gaseous ZrCp2Cl⁻ (singlet, anion of: chlorobis(cyclopentadienyl)zirconium) was studied in r2SCAN-D4//ωB97X-D3(BJ) (remark: a ground state's spin is unsure), where its Eel(S = 1) − Eel(S = 0) equals -0.03 eV.

gaseous HfCpBr2⁻ (singlet, anion of: dibromo(cyclopentadienyl)hafnium) was studied in PBE0-D3(BJ)//ωB97X-D3(BJ) (remark: a ground state's spin is unsure), where its Eel(S = 1) − Eel(S = 0) equals -0.08 eV.

gaseous Ta(NtBu)(NEtMe) (name: (tert-butylimido)(ethylmethylamido)tantalum) was studied in PBE0-D3(BJ)//ωB97X-D3(BJ), where its Eel(S = 1) − Eel(S = 0) equals 0.34 eV.

Within PBE0-D3(BJ)//ωB97X-D3(BJ), gaseous RuI(CO)2⁺ (singlet, cation of: dicarbonyliodoruthenium) is found to have an Eel(S = 1) − Eel(S = 0) of 0.35 eV.

gaseous IrCl2(NH2) (name: amidodichloroiridium) was studied in PBE0-D3(BJ)//ωB97X-D3(BJ), where its Eel(S = 1) − Eel(S = 0) equals 0.34 eV.

gaseous Co(PF3)2⁻ (singlet, anion of: bis(trifluorophosphine)cobalt) was studied in B2GP-PLYP-D3(BJ)//ωB97X-D3(BJ) (remark: a ground state's spin is unsure), where its Eel(S = 1) − Eel(S = 0) equals -0.95 eV.

Within B2GP-PLYP-D3(BJ)//ωB97X-D3(BJ), gaseous W(OH)3⁺ (singlet, cation of: trihydroxotungsten) is found to have an Eel(S = 1) − Eel(S = 0) of 0.40 eV.

gaseous HfI⁺ (singlet, cation of: hafnium monoiodide) was studied in r2SCAN-D4//ωB97X-D3(BJ), where its Eel(S = 1) − Eel(S = 0) equals 0.06 eV.

Within B2GP-PLYP-D3(BJ)//ωB97X-D3(BJ), gaseous TaOF (name: fluorooxotantalum) is found to have an Eel(S = 1) − Eel(S = 0) of 0.19 eV.

Within r2SCAN-D4//ωB97X-D3(BJ), gaseous Rh(N2)⁻ (singlet, anion of: (dinitrogen)rhodium) is found to have an Eel(S = 1) − Eel(S = 0) of 0.35 eV.

gaseous Y(EtCp)2⁻ (singlet, anion of: bis(ethylcyclopentadienyl)yttrium) was studied in ωB97M-V//ωB97X-D3(BJ) (remark: spin-contaminated), where its Eel(S = 1) − Eel(S = 0) equals 0.23 eV.

Within PBE0-D3(BJ)//ωB97X-D3(BJ), gaseous ScCl (name: scandium monochloride) (remark: a ground state's spin is unsure) is found to have an Eel(S = 1) − Eel(S = 0) of -0.09 eV.

gaseous HfCpH2⁻ (singlet, anion of: (cyclopentadienyl)dihydridohafnium) was studied in B2GP-PLYP-D3(BJ)//ωB97X-D3(BJ) (remark: a ground state's spin is unsure), where its Eel(S = 1) − Eel(S = 0) equals 0.12 eV.

gaseous IrMeCl⁻ (singlet, rearranged, anion of: chloro(methyl)iridium) was studied in PBE0-D3(BJ)//ωB97X-D3(BJ) (remark: a ground state's spin is unsure), where its Eel(S = 1) − Eel(S = 0) equals 0.08 eV.

Within PBE0-D3(BJ)//ωB97X-D3(BJ), gaseous YCp (name: (cyclopentadienyl)yttrium) (remark: a ground state's spin is unsure) is found to have an Eel(S = 1) − Eel(S = 0) of 0.11 eV.

gaseous InO2⁺ (singlet, cation of: indium dioxide) was studied in PBE0-D3(BJ)//ωB97X-D3(BJ) (remark: a ground state's spin is unsure), where its Eel(S = 1) − Eel(S = 0) equals 0.00 eV.

gaseous RuCl3Br (name: bromotrichlororuthenium) was studied in r2SCAN-D4//ωB97X-D3(BJ) (remark: a ground state's spin is unsure), where its Eel(S = 1) − Eel(S = 0) equals 0.17 eV and its electronic energy of the quintet relative to the singlet equals -0.02 eV.

Within PBE0-D3(BJ)//ωB97X-D3(BJ), gaseous HfCl⁺ (singlet, cation of: hafnium monochloride) is found to have an Eel(S = 1) − Eel(S = 0) of 0.13 eV.

Within B2GP-PLYP-D3(BJ)//ωB97X-D3(BJ), gaseous Rh(acac) (name: (acetylacetonato)rhodium) (remark: a ground state's spin is unsure) is found to have an Eel(S = 1) − Eel(S = 0) of -0.03 eV.

Within ωB97M-V//ωB97X-D3(BJ), gaseous HfBr2 (name: hafnium dibromide) (remark: spin-contaminated) is found to have an Eel(S = 1) − Eel(S = 0) of 0.54 eV.

Within PBE0-D3(BJ)//ωB97X-D3(BJ), gaseous RhCl2(OH) (name: dichloro(hydroxo)rhodium) (remark: a ground state's spin is unsure) is found to have an Eel(S = 1) − Eel(S = 0) of 0.01 eV.

Within B2GP-PLYP-D3(BJ)//ωB97X-D3(BJ), gaseous MoCpCl(CO)2 (name: dicarbonylchloro(cyclopentadienyl)molybdenum) (remark: a ground state's spin is unsure) is found to have an Eel(S = 1) − Eel(S = 0) of 0.27 eV.

gaseous Co(CO)2⁻ (singlet, anion of: dicarbonylcobalt) was studied in B2GP-PLYP-D3(BJ)//ωB97X-D3(BJ) (remark: a ground state's spin is unsure), where its Eel(S = 1) − Eel(S = 0) equals -0.11 eV.

Within ωB97M-V//ωB97X-D3(BJ), gaseous FeCp(CO)2⁻ (singlet, anion of: dicarbonyl(cyclopentadienyl)iron) (remark: the triplet is spin-contaminated, so the true gap may differ much) is found to have an Eel(S = 1) − Eel(S = 0) of 0.64 eV.